1. beta-KP₂SbSe₆, V(P)⁰ (site 2 of 2), 40-atom supercell, referenced to the pure elements: DFT (r2SCAN) formation energy E_f 1.8 eV
2. Y2SiSe (R-3m), (11-20) surface, 12.1 Å film: DFT (LDA) average DOS within approximately ±0.2 eV of the Fermi level 0.404 states/eV per atom
3. Ge3 Ti5 (#193), Y(Ti) (15-fold site), substitution level 1/20: hybrid DFT (HSE06) average DOS within approximately ±0.4 eV of the Fermi level 0.434 states/eV per atom
4. Ge3 Si1 (#26), (010) facet, 6.9 Å slab, dangling bonds saturated with H: hybrid DFT (HSE06) slab thickness between the outermost non-H nuclei 4.463 Å, shortest distance between non-H atoms 2.391 Å
5. platinum(II) sulfide (#84), W(Pt) (site 3 of 3), substitution level 1/16: hybrid DFT (HSE06) (remark: doubtful: it includes the strain energy of another functional's geometry) substitution energy E_sub 2.6 eV
6. Ac1 O6 Os1 Rb2 (#225): hybrid DFT (HSE06) average DOS within approximately ±0.4 eV of the Fermi level 0.438 states/eV per atom
7. Al3 Dy1, (111) surface slab, ~7 Å thick, outermost Dy replaced by Sc: DFT-PBEsol mean nearest-neighbour distance 2.852 Å, thickness d from the bottommost to the topmost atom 4.897 Å, nearest-neighbor distance between a substituted site and the rest of the film 2.865 Å
8. Se2 Te1 Zn3 (#119), (100) facet, t_film = 4.1 Å: DFT-PBEsol ionization energy 5.4 eV
9. gallium diiodide (#5), (100) facet, t_film = 16.5 Å: hybrid DFT (HSE06) computed bandgap energy 3.4 eV
10. magnesium orthosilicate (#164), Sc(Mg) (site 1 of 2), substitution level 1/8: hybrid DFT (HSE06) computed max. energy gap near EF 5.529 eV, computed energy gap between occupied and unoccupied states 0.621 eV, total spin magnetic moment of the cell 1 μ_B, largest atomic spin magnetic moment 0.696 μ_B [experimental value: undoped Mg2SiO4 (forsterite, Pnma): band gap = 8.4 eV (single crystal)]
11. Ga4AlP3Sb2 (Cm), neutral P vacancy (next to 1 Al and 3 Ga), 30-atom cell: r2SCAN+D3(BJ)+SOC computed energy gap between occupied and unoccupied states 0.000 eV
12. Co1 Ga1 Pt1 Sc1 (#216): PET-OMat-S (machine-learned potential) (remark: without LO-TO splitting) ω_max(Γ) 261 cm^-1